First-principles data

When Cu2ZnSiSeS3 (space group P1) (temperature: 300) is calculated with Boltzmann equation in r²SCAN, the average lattice thermal conductivity at 300 K from the Boltzmann transport equation with r2SCAN is 5.36 W/m-K, the κ_lat along the lowest-conductivity axis (T = 300 K, r²SCAN) is 5.15 W/m-K, the r2SCAN anisotropy ratio (max/min) of the lattice thermal conductivity κ_L at 300 K is 1.08, the average frequency-normalised phonon broadening at 300 K at the r2SCAN level is 3.0 % and the r2SCAN BTE coherent share of κ_lat at 300 K is 2.07 %.
When InRb2Te2 (space group P21/c) is calculated with r²SCAN+rVV10, the mass density is 4.21 g/cm3, the energy relative to competing phases is 28 meV/atom and the cohesive energy of the solid is 2.83 eV atom⁻¹.
We ran r²SCANh on Ga3Na3Te2O12 garnet and found that its static relative permittivity is 8.2.
When CsGaS2-mC16 (space group C2/c) is calculated with r2SCAN meta-GGA, the electronic part of the relative permittivity at the r²SCAN level is 3.45.
We ran r²SCAN+rVV10 on Mo12NiSi3 (space group Pmmm) and found that its bulk modulus K is 271 GPa.
We ran r2SCAN meta-GGA on MnAg2GeSe4 (space group I-4) and found that its mass density is 5.36 g/cm3, its energy relative to competing phases is -1 meV/atom and its cohesive energy of the solid is 3.29 eV atom⁻¹.
We ran r2SCAN meta-GGA on A15 AuZr3 and found that its ΔE_f is -0.37 eV atom⁻¹.
We ran the bands' velocities (r²SCAN, with PBEsol's spin-orbit correction) on Ta3HfC2 (space group P-3m1) (spin-orbit: if heavy) and found that its Drude plasma frequency calculated with r2SCAN is 3.50 eV.
We ran r2SCAN meta-GGA on Ni7Mn3Ge2 (118) (space group I4/mmm) and found that its surface formation energy is 1.76 J m-2.
We ran r²SCAN+rVV10 on PbHgNa2 (space group Cmcm) and found that its mass density is 6.75 g/cm3, its energy relative to competing phases is 27 meV/atom, its cohesive energy of the solid is 1.75 eV atom⁻¹ and its N(E_F) is 0.25 per eV per atom.
We ran r²SCAN+rVV10 on the (001) surface of Zn2Sn2SbP3 (space group C2) and found that its surface formation energy is 0.79 J m-2.
We ran HSE06 hybrid DFT on Cd2Sn2Sb3P (space group C2) and found that its phonon MFP at 50% of cumulative κ_L at 300 K from the HSE06 Boltzmann transport equation is 186.6 nm and its 4-phonon scattering normalised by total scattering for heat-transporting modes at 300 K (phonon Boltzmann equation, HSE06 hybrid DFT) is 13.7 %.
When MgCN2 (space group R-3m) is calculated with HSE06 hybrid DFT, the calculated electronic band gap is 5.05 eV.
When AlCoFe6 (space group P4/mmm) is calculated with r2SCAN meta-GGA, the magnetic moment is 2.18 μB per atom.
We ran r²SCAN, for the best-conducting or the mean polarisation on Ti3MoGa2 (space group Cmmm) (remark: above a zero of ε1 at 0.27 eV that is too damped to count) and found that its ħω_p of the lowest plasmon (most conductive polarisation or polarisation average) is 18.10 eV.
When Zr6C3O2 (space group C2/m) is calculated with r2SCAN meta-GGA, the mean atomic volume is 13.8 Å^3/atom.
When GaZn2CuTe4 (space group I-42m) is calculated with r2SCAN meta-GGA, the phonon thermal conductivity κ_ph in the direction where it is highest, from the Boltzmann equation with r2SCAN at 300 K is 12.27 W/m-K.
We ran r²SCAN, from the Fermi surface on Ag2SrLi2 (space group P4/mmm) and found that its direction-averaged plasma frequency is 5.01 eV.
We ran r2SCAN meta-GGA on Mn4ZrSi2 (100) (space group P42/mnm) and found that its surface formation energy is 2.09 J m-2.
When SrAs2O6 (space group P-31m) is calculated with DD-r²SCANH with spin-orbit coupling, the bandgap difference (lowest direct − fundamental, DD-r2SCANH) is 0.26 eV.
We ran r2SCAN meta-GGA on IrAs3O9 (space group C2/c) and found that its ΔE_f is -1.05 eV atom⁻¹.
When ZrCuTlS3 (space group Cmcm) is calculated with HSE06 hybrid DFT, the calculated E_g (direct) is 1.57 eV and the calculated band gap in the presence of spin-orbit coupling is 1.54 eV.
We ran r²SCAN+U on VSc3O6 (space group Ia-3) and found that its ΔE_f is -3.58 eV atom⁻¹.
When Bi5MnNd3 (space group P63/mcm) is calculated with r²SCAN+rVV10, the principal plasma energy ratio ħω_p,mid/ħω_p,max is 0.46, the solar-weighted absorptance of a planar surface is 44 %, the daylight transmittance at a film thickness of 200 nm is 0.00 %, the plasmonic figure of merit −ε′/ε″ at 555 nm is 0.00, the power reflection coefficient at 555 nm is 54 % and the absolute reflectance anisotropy between polarizations at 555 nm is 1 points.
When Ga4TiO8 (space group C2/m) is calculated with r2SCAN meta-GGA, the magnetic moment is 0.00 μB per atom.
When IrZrHf2N (space group Cmcm) is calculated with r2SCAN meta-GGA, the magnetic moment is 0.00 μB per atom.
We ran r2SCAN meta-GGA on SnCdAsP (space group I212121) and found that its mean atomic volume is 26.9 Å^3/atom.
We ran HSE06 hybrid DFT on BaPb3O4 (space group P-62c) and found that its calculated E_g (direct) is 2.95 eV, its calculated band gap in the presence of spin-orbit coupling is 2.88 eV, its mass density is 8.03 g/cm3 and its energy relative to competing phases is -1 meV/atom.
When ZrCu2Se3 (space group C2/m) is calculated with r²SCAN+rVV10, the magnetic moment is 0.00 μB per atom.
When TiTaSi (space group Fddd) is calculated with r2SCAN meta-GGA, the intrinsic resistivity at 300 K is 41.2 uOhm cm.
When Mg2SnGeN4 (space group Pmn21) is calculated with TASK, the calculated electronic band gap is 2.63 eV.
We ran DFT-LDA on TaNiAs (space group Pnma) and found that its bulk modulus K is 231 GPa.